{"compound": "FrGdGeS₄", "space_group": "P2₁2₁2₁", "method": "r2SCAN+rVV10", "sizes of spin moments (with spin-orbit coupling, Gd) [μB]": 6.95}
{"compound": "C₁₁H₁₅N₃O₅", "space_group": "P1̄", "method": "r2SCAN+rVV10", "mean electron effective mass [electron masses]": 4.50}
{"compound": "NiMnTe₂", "space_group": "P2₁/c", "method": "r2SCAN+rVV10", "resistivity times mean free path along worst axis [×10⁻¹⁶ Ω m²]": 66.7, "spin polarisation of current [%]": 59}
{"compound": "Sc₄Mg₃Al", "space_group": "R3̄m", "method": "DFT (r2SCAN)", "states at the Fermi level per eV per atom of its element (Sc 3d)": 1.44, "states at the Fermi level per eV per atom of its element (Al 3p)": 0.22}
{"compound": "Ba2Mg6Al3", "space_group": "P-62m", "method": "DFT (r2SCAN)", "calculated band gap [eV]": 0.00}
{"compound": "SrLaAuSi₃", "space_group": "Fmmm", "method": "DFT (r2SCAN)", "states at the Fermi level [per eV per atom]": 0.42}
{"compound": "BaPd2GeSb", "space_group": "P4/nmm", "method": "DFT (r2SCAN)", "permittivity at 633 nm (ε1)": -7.5, "permittivity at 633 nm (ε2)": 8.7}
{"compound": "NaBaAsF₆", "space_group": "P312", "method": "DFT (r2SCAN)", "mean Bader basin volume (Na) [Å³]": 7.9, "mean Bader basin volume (Ba) [Å³]": 26.9, "mean Bader basin volume (As) [Å³]": 11.0, "mean Bader basin volume (F) [Å³]": 17.7}
{"compound": "NbNi₄Al", "space_group": "C2/m", "method": "DFT (r2SCAN)", "quadrupole coupling size (Al) [MHz]": 1.84, "highest NQR line (Al) [MHz]": 0.521}
{"compound": "Cs2MnVSe4", "space_group": "Fddd", "method": "r2SCAN+rVV10 shifted to the HSE06 gap", "calculated onset above band gap [eV]": 0.30, "onset of direct absorption at 10 per μm [eV]": 2.18, "direct absorption at 589 nm [per μm]": 0.00, "efficiency of an ideal solar cell 0.5 μm thick by direct absorption [%]": 13.4}
{"compound": "Ti₄SbAsN₂", "space_group": "P6̄m2", "method": "DFT (r2SCAN)", "field gradient Vzz (Sb) [×10²¹ V/m²]": -20.5, "field gradient's asymmetry (Sb)": 0.00, "quadrupole coupling size (Sb) [MHz]": 269, "highest NQR line (Sb) [MHz]": 80.7, "field gradient Vzz (As) [×10²¹ V/m²]": -9.54, "field gradient's asymmetry (As)": 0.00}
{"compound": "MgTiAg₂", "space_group": "Fm3̄m", "method": "DFT (r2SCAN)", "mean Bader charge (Mg) [e]": 1.57, "mean Bader charge (Ti) [e]": 1.28, "mean Bader charge (Ag) [e]": -1.42}
{"compound": "CsRbMnCl4", "space_group": "P21/m", "method": "r2SCAN+U+rVV10 shifted to the HSE06 gap", "onset of direct absorption at 1 per μm [eV]": 5.62, "calculated onset above band gap [eV]": 0.33, "onset of direct absorption at 10 per μm [eV]": 6.58, "direct absorption at 589 nm [per μm]": 0.00, "efficiency of an ideal solar cell 0.5 μm thick by direct absorption [%]": 0.0}
{"compound": "C₆H₆N₄O₃Pb", "space_group": "P1̄", "method": "r2SCAN+rVV10", "elastic constant (C45) [GPa]": 2.0, "elastic constant (C46) [GPa]": 0.0, "elastic constant (C56) [GPa]": -1.8}
{"compound": "Ca3PtO6", "space_group": "R-3", "method": "DFT (r2SCAN)", "log moment slope with log volume": 0.02, "hydrostatic bulk modulus [GPa]": 112}
{"compound": "PbY₂NpO₈", "space_group": "Cmmm", "method": "DFT (r2SCAN)", "electron mass (along a) [m_e]": 0.87, "electron mass (along c) [m_e]": 1.2, "electron mass (along b) [m_e]": 3.7}
{"compound": "Ta₂Nb₄W", "space_group": "P1̄", "method": "DFT (r2SCAN)", "electrons per atom (filled shells, Ta 5d)": 4.0, "band centre from the Fermi level (filled shells, Ta 5d) [eV]": -1.78, "electrons per atom (filled shells, Nb 4d)": 4.3, "band centre from the Fermi level (filled shells, Nb 4d) [eV]": -1.73, "electrons per atom (filled shells, W 5d)": 4.9, "band centre from the Fermi level (filled shells, W 5d) [eV]": -2.03}
{"compound": "AgXeF₉", "space_group": "I4/m", "method": "r2SCAN+rVV10", "electron density of states mass [m_e]": 20, "effective density of conduction states at 300 K [per cm³]": 2.3e+21, "distance to the next conduction band [eV]": 0.00, "hole mass [m_e]": 4.7, "hole density of states mass [m_e]": 5.4, "effective density of valence states at 300 K [per cm³]": 3.1e+20}
{"compound": "Fe₂PdCl₈", "space_group": "C2/m", "method": "r2SCAN+U+rVV10", "electron mass (along b) [m_e]": 9.9}
{"compound": "Ac₂SbH₃", "space_group": "C2/m", "method": "DFT (r2SCAN)", "formation energy [eV per atom]": -0.93}
{"compound": "BaCrF₅", "space_group": "P2₁2₁2₁", "method": "r2SCAN+U", "quadrupole coupling size (Cr) [MHz]": 9.02, "highest NQR line (Cr) [MHz]": 4.52}
{"compound": "Mn₃NiAl₄", "space_group": "P4/mmm", "method": "DFT (r2SCAN)", "permittivity at 633 nm (ε1)": -1.8, "permittivity at 633 nm (ε2)": 17}
{"compound": "Li₂AlB₅O₁₀", "space_group": "P2₁/c", "method": "DFT (r2SCAN)", "electron mass (along c) [m_e]": 0.54, "electron mass (normal to the bc plane) [m_e]": 0.62, "electron mass (along b) [m_e]": 0.74}
{"compound": "Ra2CaNpO6", "space_group": "C2/m", "method": "r2SCAN+U", "sizes of spin moments (with spin-orbit coupling, Np) [μB]": 0.98}